{"formula": "Ge4Ti3Zr2", "sg": "Pnma, orthorhombic", "case": "(111)-oriented surface", "xc": "r2SCAN", "work function [eV]": 4.2}
{"formula": "Fe6Ge6Mg", "sg": "P6/mmm, hexagonal", "case": "(0001)-oriented surface", "xc": "r2SCAN", "work function [eV]": 5.1}
{"formula": "Bi2LaLi", "sg": "P4/nmm, tetragonal", "case": "(111)-oriented surface", "xc": "r2SCAN", "work function [eV]": 3.5}
{"formula": "ζ-C3Nb4", "case": "(0001)-oriented surface", "xc": "r2SCAN", "work function [eV]": 4.5}
{"formula": "Ag4InLi4", "sg": "P-3m1, trigonal", "case": "(11-20)-oriented surface", "xc": "r2SCAN", "work function [eV]": 3.7}
{"formula": "CdPr2Si2", "sg": "P4/mbm, tetragonal", "case": "(310)-oriented surface", "xc": "r2SCAN", "work function [eV]": 3.4}
{"formula": "Mg5Pt10Si16", "sg": "F-43m, cubic", "case": "(110)-oriented surface", "xc": "r2SCAN", "work function [eV]": 4.4}
{"formula": "C3Ti5V", "sg": "C2/m, monoclinic", "case": "(010)-oriented surface", "xc": "r2SCAN", "work function [eV]": 3.5}
{"formula": "Au2Ga2Sb", "sg": "P63/mmc, hexagonal", "case": "(10-12)-oriented surface", "xc": "r2SCAN", "work function [eV]": 4.4}
{"formula": "LiNi2P2", "sg": "I4/mmm, tetragonal", "case": "(101)-oriented surface, NSP calculation", "xc": "r2SCAN", "work function [eV]": 3.7}
{"formula": "Cu3NaSb2", "sg": "P-3m1, trigonal", "case": "(0001)-oriented surface", "xc": "r2SCAN", "work function [eV]": 2.0}
{"formula": "scandium monobromide", "sg": "R-3m, rhombohedral", "case": "(0001)-oriented surface", "xc": "r2SCAN+D4", "work function [eV]": 4.0}
{"formula": "beta-YAl3", "sg": "R-3m", "case": "(20-25) surface", "xc": "PBEsol", "work function [eV]": 4.1}
{"formula": "MoTc2Ti", "sg": "Fm-3m, cubic", "case": "(210)-oriented surface", "xc": "r2SCAN+rVV10", "work function [eV]": 4.2}
{"formula": "Al3FeLu2", "sg": "R-3m, rhombohedral", "case": "(21-31)-oriented surface", "xc": "r2SCAN", "work function [eV]": 3.6}
{"formula": "Se4Sn3", "sg": "R-3m, rhombohedral", "case": "(0001)-oriented surface", "xc": "r2SCAN+rVV10", "work function [eV]": 5.3}
{"formula": "CaNbO3", "sg": "Pnma, orthorhombic", "case": "(100)-oriented surface", "xc": "PBEsol", "work function [eV]": 2.9}
{"formula": "Ag2BaPd3", "sg": "Cmmm, orthorhombic", "case": "(131)-oriented surface", "xc": "r2SCAN", "work function [eV]": 3.6}
{"formula": "Ba3CuGa2", "sg": "C2/c, monoclinic", "case": "(010)-oriented surface", "xc": "PBEsol", "work function [eV]": 1.9}
{"formula": "Ag2MgPd5", "sg": "I4/mmm, tetragonal", "case": "(116)-oriented surface", "xc": "r2SCAN", "work function [eV]": 4.6}
{"formula": "C3NbTi2", "sg": "Pnma, orthorhombic", "case": "(010)-oriented surface", "xc": "r2SCAN", "work function [eV]": 3.9}
{"formula": "BiSn", "sg": "Fm-3m, cubic", "case": "(100)-oriented surface", "xc": "r2SCAN", "work function [eV]": 4.2}
{"formula": "Cr2GaMn3", "sg": "P4/mmm, tetragonal", "case": "(103)-oriented surface", "xc": "r2SCAN", "work function [eV]": 4.5}
{"formula": "MoVZr", "sg": "Imma, orthorhombic", "case": "(110)-oriented surface", "xc": "r2SCAN", "work function [eV]": 3.8}
{"formula": "B2Ni5", "sg": "C2/c, monoclinic", "case": "(311)-oriented surface, NSP calculation", "xc": "r2SCAN", "work function [eV]": 5.0}
{"formula": "C15 CaPt2", "case": "(311)-oriented surface", "xc": "r2SCAN", "work function [eV]": 3.7}
{"formula": "Cu6Ge", "sg": "R-3m, rhombohedral", "case": "(11-20)-oriented surface", "xc": "r2SCAN", "work function [eV]": 4.9}
{"formula": "HfN2Sc2", "sg": "R-3m, rhombohedral", "case": "(01-15)-oriented surface", "xc": "r2SCAN", "work function [eV]": 2.9}
{"formula": "N4Ti2Zr", "sg": "Cmcm, orthorhombic", "case": "(011)-oriented surface", "xc": "r2SCAN", "work function [eV]": 5.7}
{"formula": "CSi3Ti5", "sg": "P63/mcm, hexagonal", "case": "(10-11)-oriented surface", "xc": "PBEsol", "work function [eV]": 3.7}
{"formula": "PtSnZr6", "sg": "Pm-3, cubic", "case": "(221)-oriented surface", "xc": "r2SCAN", "work function [eV]": 3.4}
{"formula": "Hf2InNb", "sg": "Cmcm, orthorhombic", "case": "(001)-oriented surface", "xc": "r2SCAN+rVV10", "work function [eV]": 4.4}